{"formula": "low-density a-InGaZnO4 (ρ = 4.75 g/cm³)", "case": "O atom (bonded to 2 In and 1 Ga; 3.44 Å from the defect) at an O vacancy (charge +2; the missing O was bonded to 2 Ga and 2 Zn; nearest metals Ga at 1.7 Å, Zn at 2.1 Å, Ga at 2.5 Å, Zn at 2.7 Å and Ga at 3.1 Å)", "xc": "r2SCAN", "remark": "such values missed their lab check; a learned potential made the glass; includes a lasting rearrangement of the glass", "quadrupole coupling C_Q of ¹⁷O [MHz]": -5.29, "field-gradient asymmetry η": 0.61}
{"formula": "substitutional Zr on the Ru site in amorphous Ru37Ta37N26", "case": "mean over sites", "xc": "PBEsol on r2SCAN geometries", "remark": "not checked against measurements; a learned potential made the glass; only 2 sites gave a value", "substitution energy (against bulk Zr and bulk Ru) [eV]": -0.42}
{"formula": "amorphous In-Ga-Zn oxide (In:Ga:Zn = 2:1:1)", "case": "O atom (bonded to 3 In and 1 Ga; 3.21 Å from the defect) at an O vacancy holding one H (charge +1; as H on metal; the missing O was bonded to 3 In and 1 Zn; nearest metals In at 2.0 Å, Zn at 2.0 Å, In at 2.3 Å, In at 2.4 Å and Ga at 3.2 Å)", "xc": "LAK on r2SCAN geometries", "remark": "such values missed their lab check; a learned potential made the glass", "quadrupole coupling C_Q of ¹⁷O [MHz]": 1.59}
{"formula": "Ti-for-Mo substitution at the (103)[010] symmetric tilt grain boundary in MoSi2 with the C11b structure", "case": "one solute atom per 0.99 nm²", "xc": "RPBE", "remark": "not checked against measurements", "Rice-Wang change in the work of separation per solute atom (negative if embrittling) (solute at its most stable site on either fracture surface) [eV]": -0.51}
{"formula": "centrosymmetric orthorhombic (Pbcn) HfO2 with Si dopants on 3.12% and Sn dopants on 3.12% of the metal sites", "case": "stress-free, one quasi-random Hf30SiSnO64 cell", "xc": "HSE06 on r2SCAN+rVV10 geometries", "remark": "not checked against measurements", "calculated band gap (counting any defect levels) [eV]": 6.0}
{"formula": "hydroxylated monoclinic ZrO2(-111), with 2.3 terminal OH, 2.3 bridging OH and 2.3 H2O per nm²", "case": "reaction O-H* + ZrCp(NMe2)3 → O-Zr(C5H5)(NMe2)2* + HNMe2 (first ligand exchange), 1.33 nm² cell", "xc": "RPBE//r2SCAN+rVV10", "remark": "r2SCAN+rVV10 missed its lab check on barriers; a lower path may exist", "activation barrier (from the adsorbed state) [eV]": 0.14, "transition-state energy (relative to the separated reactants) [eV]": 0.71, "reverse barrier (from the adsorbed products) [eV]": -0.30}
{"formula": "clean AlN(000-1)-2×2 with Al adatoms", "case": "reaction N2H4(g) → N2H3* + H* (dissociative adsorption; N2H3 goes to the Al adatom and H to the N rest atom) at an adatom and the nearest rest atom (bare Al and bare N), 1.00 nm² cell", "xc": "HSE06-D3(BJ)//r2SCAN+rVV10", "remark": "not checked against measurements", "adsorption energy before reaction (negative if bound) [eV]": -2.25, "reaction energy (from the separated reactants to the product) [eV]": -3.24}
{"formula": "the gas-phase reaction MoCp2 + Si(OOH)(OSiH3)3 → MoH(OOSi(OSiH3)3)Cp2", "case": "second reactant: a molecular model of a hydroperoxide; surface modeled: silica", "xc": "ωB97X-D3(BJ)", "activation entropy at 298 K and 1 bar (from separated reactants, singlet path) [J/(mol K)]": -234.1, "zero-point contribution to the activation enthalpy (from separated reactants, singlet path) [kJ/mol]": -0.9}